## antipolar orthorhombic (Pbca) HfO$_2$ doped with 6.25 cat.% Ti, clamped to the polar phase's (001) plane at -2% biaxial strain, in its own lowest orientation, one quasi-random Hf30Ti2O64 cell
PBEsol results
remark: not checked against measurements
total energy relative to the ferroelectric orthorhombic (Pca2_1) film: -41.4 meV per formula unit

## 1,3-dimethylimidazol-2-ylidene adsorbed on diamond(100)-(2×1), with one H on each dimer atom, coverage 0.99 per nm², intact
rev-vdW-DF2//r2SCAN+rVV10 results
remark: not checked against measurements
adsorbate binding energy E$_b$ (more negative = stronger binding): -0.45 eV

## ion-pair dissociation of gaseous BI into B⁺ and I⁻ by electron impact
r2SCAN-D4//ωB97X-D3(BJ) results
remark: not checked against measurements
thermodynamic threshold energy at 0 K: 9.24 eV

## Pca2_1 Hf$_{0.5}$Zr$_{0.5}$O$_2$(001) ferroelectric capacitor with Co-terminated CoSi$_2$(001) electrodes under short-circuit boundary conditions, 8 cation planes thick, ordered alloy, fluorite-type CoSi2 strained to fit the film, abrupt single-domain model, polarization counted from cubic fluorite, polarized from bottom to top, with one O vacancy in the outermost layer at the bottom interface, one per 53 Å², neutral cell
PBEsol with a finer k-mesh on r2SCAN+rVV10 geometries results
remark: not checked against measurements; the electrode is strained by up to 5.1%
E$_f$(vacancy) (vs. O$_2$ at 0 K, uncorrected): 4.01 eV

## Si$_2$CN$_4$ [#41], boron substituting for silicon
r2SCAN results
no. of unpaired e⁻ (charge 0): 1
no. of unpaired e⁻ (charge -1): 0.0

## CaF$_2$ [#225], yttrium substituting for calcium
DD-RSH-CAM results
remark: a lower state may be missing; a further charge may be stable; this method missed its lab check
highest stable charge state: 1 e
lowest stable defect charge state: -1 e

## ZnO [#186], fluorine replacing oxygen at the prismatic stacking fault on the (11$\bar{2}$0) plane, with a shift of 1/2[1-101], charge +1
r2SCAN results
Bader charge of F at the site nearest the fault plane: -0.81 e
shortest interatomic distance from F at the site adjacent to the fault plane (closest site): 2.075 Å
Q$_{Bader}$(F), far from the fault: -0.81 e
nearest-neighbor distance of F far from the fault: 2.162 Å

## Ir [#225], freestanding 0.67-nm-thick (111)-oriented thin film, 3 atomic layers, 300 K, current along [1-21]
RPBE on rescaled r2SCAN geometries results
remark: not checked against measurements
ballistic conductance per unit width at E − E$_F$ = -0.2 eV: 18.0 G₀/nm
ballistic conductance per unit width at E − E$_F$ = -0.1 eV: 17.7 G₀/nm
ballistic conductance per unit width at E − E$_F$ = +0.1 eV: 17.1 G₀/nm
ballistic conductance per unit width at E − E$_F$ = +0.2 eV: 16.9 G₀/nm